Calculated properties

r2SCAN+rVV10 gives one H₂S molecule on free-standing nanoporous monolayer h-BN (one six-atom ring removed, 6 rim atoms each terminated by one H) (permeation TS) a harmonic wavenumber of the guest with the sheet held still (7th highest mode) of 220 cm-1 and a harmonic wavenumber of the guest with the sheet held still (8th highest mode) of 141 cm-1.